Computed values

Calculations on Cu2NiO3 in P-1 with r²SCAN yield an enthalpy of formation of -0.9 eV per atom.
Calculations on Ba₂BiFeO₆ in No. 225 with r2SCAN+U yield an enthalpy of formation of -2.2 eV per atom.